SevenNet-l3i5 (machine-learned potential) gives a N substitutional on O (site 1 of 2) in Li2H4O2BrI (No. 25) (1 in 8) a ΔE_sub of 3.7 eV.
rev-vdW-DF2 predicts that a Ge substitutional on Si (9-fold site) in LaPd6Si4 (No. 187) (1 in 12) (remark: doubtful: it includes the strain energy of another functional's geometry) has a ΔE_sub of 0.5 eV.
PET-MAD-S 1.6 (machine-learned potential) gives an Au substitutional on Rh (next to 12 Nb and 2 Rh) in Nb13Rh3 (No. 38) (1 in 6) a ΔE_sub of 0.7 eV.
DFT-LDA gives a Pd substitutional on Cu in BaNiCu2 (No. 166) (1 in 16) (remark: doubtful: it includes the strain energy of another functional's geometry) a ΔE_sub of -0.8 eV.
MACE-MPA-0 (machine-learned potential) predicts that a P substitutional on Se (next to 3 Cd and 1 Zn) in Cd3Zn5S5Se3 (No. 6) (1 in 6) has a ΔE_sub of 1.3 eV.
MACE-MPA-0 (machine-learned potential) gives a Zn substitutional on Cu in LaCuCdAs2 (No. 156) (1 in 6) a ΔE_sub of -0.1 eV.
MS1 gives Sn substituting for Sb in Sc3Sb2Te (C2/m) (1 in 10) (remark: doubtful: it includes the strain energy of another functional's geometry) a ΔE_sub of 0.6 eV.
SOGGA predicts that Cd substituting for Zn in Ir3Zn (I4/mmm) (1 in 8) (remark: doubtful: it includes the strain energy of another functional's geometry) has a ΔE_sub of 1.3 eV.
MS-PBEl predicts that a Pb substitutional on Ga in LaY3Ga4 (No. 123) (1 in 16) (remark: doubtful: it includes the strain energy of another functional's geometry) has a ΔE_sub of 0.3 eV.
hybrid DFT (HSE06) gives a Ge substitutional on Mn in Li2MnBr5 (No. 8) (1 in 4) (remark: doubtful: it includes the strain energy of another functional's geometry) a ΔE_sub of 1.6 eV.
hybrid DFT (HSE06) predicts that a Cu substitutional on Ni in B20 NiSi (No. 198) (1 in 16) (remark: doubtful: it includes the strain energy of another functional's geometry) has a ΔE_sub of 1.8 eV.
PET-MAD-S 1.6 (machine-learned potential) predicts that a Si substitutional on Al (next to 2 Al and 6 Au) in La2Au7Al3 (No. 10) (1 in 6) has a ΔE_sub of 0.8 eV.
hybrid DFT (HSE06) predicts that a Br substitutional on F in Rb2CaZnF6 (No. 225) (1 in 24) (remark: doubtful: it includes the strain energy of another functional's geometry) has a ΔE_sub of 3.5 eV.
DFT (PBEsol) predicts that a Si substitutional on C in HfNb3CN2 (No. 5) (1 in 5) has a ΔE_sub of 3.9 eV.
DFT-LDA gives Cd substituting for Na (5-fold site) in Na2MnP2O7 (P-1) (1 in 8) (remark: doubtful: it includes the strain energy of another functional's geometry) a ΔE_sub of 3.9 eV.
hybrid DFT (HSE06) predicts that Sb substituting for Pb (9-fold site) in Sr5Pb3F (Fmmm) (1 in 12) has a ΔE_sub of -1.5 eV.
DFT (r2SCAN) predicts that a P substitutional on Te in RhGeTe (No. 61) (1 in 8) (remark: doubtful) has a ΔE_sub of 1.0 eV.
SevenNet-0 (machine-learned potential) predicts that a Hf substitutional on Ti (8-fold site) in Ti5NiSb3 (No. 193) (1 in 20) has a ΔE_sub of 0.2 eV.
PET-OMat-S (machine-learned potential) predicts that a Si substitutional on Al (next to 6 Al and 8 Cu) in CoCu3Al4 (No. 123) (1 in 16) (remark: doubtful: it relaxed to a cell whose proportions differ from the given one's by over 8%) has a ΔE_sub of 1.0 eV.
hybrid DFT (HSE06) predicts that a Sn substitutional on In in ordered In0.25Ga0.75 (No. 99) (1 in 8) has a ΔE_sub of 0.1 eV.
hybrid DFT (HSE06) gives O substituting for N in r-BN (R3m) (1 in 32) (remark: doubtful: it includes the strain energy of another functional's geometry) a ΔE_sub of 2.1 eV.
DFT (r2SCAN) gives an In substitutional on Hf in BaPbHf2O6 (No. 38) (1 in 6) (remark: doubtful) a ΔE_sub of 8.1 eV.
PET-OMat-S (machine-learned potential) gives a Pt substitutional on Pd (site 2 of 4) in Pd9Ni2Te (No. 123) (1 in 18) a ΔE_sub of -0.2 eV.
AM05 predicts that an Au substitutional on Pt (site 1 of 3) in La2Pt4Al3Si (No. 115) (1 in 16) (remark: doubtful: it includes the strain energy of another functional's geometry) has a ΔE_sub of 0.8 eV.